Calculated properties

r²SCAN predicts that Ag3Pd2Ba3 (Cmcm, #63) has a mean Bader basin volume (Ba) of 29.3 Å³, a mean Bader basin volume (Pd) of 29.8 Å³ and a mean Bader basin volume (Ag) of 30.5 Å³. r²SCAN gives Ga5RuLa (P4/mmm, #123) a mean Bader basin volume (La) of 20.9 Å³, a mean Bader basin volume (Ru) of 20.2 Å³ and a mean Bader basin volume (Ga) of 19.1 Å³. r²SCAN+rVV10 gives Cs5AgI4 (I4/mmm) a mean Bader basin volume (Cs) of 43.2 Å³, a mean Bader basin volume (Ag) of 59.8 Å³ and a mean Bader basin volume (I) of 64.0 Å³. r²SCAN gives AgPt2Zr2 (P4/mbm, #127) a mean Bader basin volume (Zr) of 13.4 Å³, a mean Bader basin volume (Pt) of 23.6 Å³ and a mean Bader basin volume (Ag) of 21.1 Å³. r²SCAN predicts that NbKF6 (P4_2/mcm, #132) has a mean Bader basin volume (K) of 20.5 Å³, a mean Bader basin volume (Nb) of 8.5 Å³ and a mean Bader basin volume (F) of 16.9 Å³. r²SCAN predicts that Bi2BaF8 (C2/m, #12) has a mean Bader basin volume (Ba) of 23.4 Å³, a mean Bader basin volume (Bi) of 15.9 Å³ and a mean Bader basin volume (F) of 14.0 Å³. r²SCAN predicts that Co3La2Ge5 (Ibam, #72) has a mean Bader basin volume (La) of 20.4 Å³, a mean Bader basin volume (Co) of 14.3 Å³ and a mean Bader basin volume (Ge) of 18.3 Å³. r²SCAN gives Ni7MgB3 (I4_1/amd, #141) a mean Bader basin volume (Mg) of 5.1 Å³, a mean Bader basin volume (Ni) of 11.1 Å³ and a mean Bader basin volume (B) of 7.5 Å³. r²SCAN gives InZnPt2 (I4/mmm, #139) a mean Bader basin volume (Pt) of 19.3 Å³, a mean Bader basin volume (Zn) of 11.1 Å³ and a mean Bader basin volume (In) of 13.8 Å³. r²SCAN predicts that Mn3Co4Ga (I4/mmm) has a mean Bader basin volume (Mn) of 10.4 Å³, a mean Bader basin volume (Co) of 12.1 Å³ and a mean Bader basin volume (Ga) of 11.8 Å³. r²SCAN predicts that Sn2InAg3 (Cmcm, #63) has a mean Bader basin volume (Ag) of 21.0 Å³, a mean Bader basin volume (In) of 22.4 Å³ and a mean Bader basin volume (Sn) of 24.8 Å³. r²SCAN predicts that Ir2CdSe4 (Fd-3m, #227) has a mean Bader basin volume (Cd) of 23.2 Å³, a mean Bader basin volume (Ir) of 18.0 Å³ and a mean Bader basin volume (Se) of 23.8 Å³. r²SCAN gives Zn3CuNi2Sc3 (P-62m, #189) a mean Bader basin volume (Sc) of 11.1 Å³, a mean Bader basin volume (Ni) of 19.5 Å³, a mean Bader basin volume (Cu) of 15.9 Å³ and a mean Bader basin volume (Zn) of 17.1 Å³. r²SCAN predicts that Sn2AgNi (P-3m1, #164) has a mean Bader basin volume (Ni) of 14.3 Å³, a mean Bader basin volume (Ag) of 20.7 Å³ and a mean Bader basin volume (Sn) of 22.1 Å³. r²SCAN gives Am2NpN4 (Pbam, #55) a mean Bader basin volume (Np) of 15.0 Å³, a mean Bader basin volume (Am) of 17.9 Å³ and a mean Bader basin volume (N) of 13.1 Å³. r²SCAN+rVV10 gives AuFrSiS3 (C2/m, #12) a mean Bader basin volume (Fr) of 42.8 Å³, a mean Bader basin volume (Au) of 30.7 Å³, a mean Bader basin volume (Si) of 5.7 Å³ and a mean Bader basin volume (S) of 30.8 Å³. r²SCAN+U gives AlNi2YSr2O7 (Ima2, #46) a mean Bader basin volume (Sr) of 16.2 Å³, a mean Bader basin volume (Y) of 12.3 Å³, a mean Bader basin volume (Ni) of 9.7 Å³, a mean Bader basin volume (Al) of 3.6 Å³ and a mean Bader basin volume (O) of 14.2 Å³. r²SCAN+rVV10 predicts that Sn2Se2S (Cmc21) has a mean Bader basin volume (Sn) of 20.8 Å³, a mean Bader basin volume (Se) of 28.1 Å³ and a mean Bader basin volume (S) of 26.5 Å³. r²SCAN predicts that Rb2LiNdB2O6 (Pbcm, #57) has a mean Bader basin volume (Rb) of 25.0 Å³, a mean Bader basin volume (Li) of 2.9 Å³, a mean Bader basin volume (Nd) of 16.4 Å³, a mean Bader basin volume (B) of 1.6 Å³ and a mean Bader basin volume (O) of 17.0 Å³. r²SCAN gives CuRhLaSi2 (I-4m2, #119) a mean Bader basin volume (La) of 20.3 Å³, a mean Bader basin volume (Rh) of 19.7 Å³, a mean Bader basin volume (Cu) of 13.9 Å³ and a mean Bader basin volume (Si) of 16.5 Å³. r²SCAN gives Zn2HgCs2H6 (P-1, #2) a mean Bader basin volume (Cs) of 40.3 Å³, a mean Bader basin volume (Hg) of 45.5 Å³, a mean Bader basin volume (Zn) of 17.4 Å³ and a mean Bader basin volume (H) of 12.8 Å³. r²SCAN gives Pb2TiO7Se2ClF (P2_1, #4) a mean Bader basin volume (Pb) of 22.4 Å³, a mean Bader basin volume (Ti) of 6.9 Å³, a mean Bader basin volume (Se) of 15.0 Å³, a mean Bader basin volume (Cl) of 30.0 Å³, a mean Bader basin volume (O) of 14.0 Å³ and a mean Bader basin volume (F) of 15.6 Å³. r²SCAN+rVV10 predicts that Bi3TeCl7 (P3m1, #156) has a mean Bader basin volume (Bi) of 22.0 Å³, a mean Bader basin volume (Te) of 42.7 Å³ and a mean Bader basin volume (Cl) of 34.2 Å³. r²SCAN predicts that GaRuLa3 (Pnma, #62) has a mean Bader basin volume (La) of 26.4 Å³, a mean Bader basin volume (Ru) of 29.7 Å³ and a mean Bader basin volume (Ga) of 32.7 Å³.